Within HSE06, FeVMoO7 (P-1) is found to have an enthalpy of formation of -2.05 eV/atom.